Computed values

| formula | case | method | remark | log10 of the rate constant of desorption of the gaseous product in s⁻¹ (250 °C) | log10 of the reaction probability per collision (250 °C) |
|---|---|---|---|---|---|
| amorphous SiO₂ with 4.1 OH/nm² | reaction O-H* + HfCl4 → O-HfCl3* + HCl at a full inhibitor layer of trimethoxy(phenyl)silane (bound by SiPh(OMe)3 + H* → SiC8H11O2* + CH4O; 2.1 per nm²), less one molecule per cell,, 1.45 nm² supercell, gas pressure 10 Pa | transition-state theory on r²SCAN+rVV10 | not checked against measurements; one patch of a glass that a learned potential made; the reference layer relaxed to a lower form; the slab has a lower form; with estimated vibrations | 12.0 | 0.0 |